Crystal; Symmetry; Case; Theory; Remark; Substitution energy E_sub [eV]
calcium titanate-type magnesium aluminum oxide; -; substitutional H on the O site (HO) (next to 4 Al), substituted fraction x = 1/40; SevenNet-0 (machine-learned potential); -; 5.62
tetragonal ordered CsMg0.5Cd0.5P; P-4m2; substitutional Sb on the Cd site (SbCd), substituted fraction x = 1/8; r2SCAN meta-GGA; -; 2.29
CaCoSi; P4/nmm; Mn substituting for Co, 1 in 8; r2SCAN meta-GGA; -; 0.89
orthorhombic vanadium(V) oxide; Pmmn; substitutional Sc on the vanadium site (Sc_V), substituted fraction x = 1/8; HSE06 hybrid DFT; -; 1.54
monoclinic SrZrGeO5; C2/c; substitutional Sn on the Zr site (SnZr), substituted fraction x = 1/4; MACE-MPA-0 (machine-learned potential); -; 5.07
orthorhombic Ag2CdSiS4; Pmn21; substitutional Bi on the Cd site (BiCd), substituted fraction x = 1/4; DFT (PBEsol); -; 1.83
orthorhombic Ba5Pt2In; Fmmm; substitutional Zn on the In site (ZnIn), substituted fraction x = 1/4; PET-OMAD-S (machine-learned potential); -; 0.90
monoclinic ordered Mg0.5Cd0.5S0.5Se0.5; Cm; substitutional Cu on the Mg site (CuMg) (next to 1 S and 3 Se), substituted fraction x = 1/8; HSE06 hybrid DFT; doubtful: it includes the strain energy of another functional's geometry; 3.23
ZrNbV4; F-43m; Ti substituting for Zr, 1 in 4; LAK; doubtful: it includes the strain energy of another functional's geometry; -0.14
tetradymite-type Sb2SeTe2; R-3m; substitutional Bi on the Se site (BiSe), substituted fraction x = 1/7; rVV10; -; 1.50
tetragonal Ru5Pt4; I4/mmm; substitutional Au on the Pt site (AuPt), substituted fraction x = 1/12; r2SCAN meta-GGA; -; 1.03
tetragonal TiV2N; P4/nmm; substitutional Zr on the Ti site (Zr_Ti), substituted fraction x = 1/8; SevenNet-0 (machine-learned potential); -; 0.51
tetragonal Zr2CrIr2CuAl2; P-4m2; substitutional Mn on the Ir site (MnIr) (site 2 of 2), substituted fraction x = 1/8; DFT (PBEsol); -; 1.60
monoclinic Zn3SSe2; Cm; substitutional As on the Se site (AsSe) (site 1 of 4), substituted fraction x = 1/12; HSE06 hybrid DFT; -; 2.63
orthorhombic RbC2N2I3; Pmmn; substitutional Te on the I site (TeI) (1-fold site), substituted fraction x = 1/12; DFT-LDA; doubtful: it includes the strain energy of another functional's geometry; 1.57
Ga3Al4P2As5; R3m; Te substituting for As (site 1 of 5), 1 in 15; SevenNet-0 (machine-learned potential); -; 0.31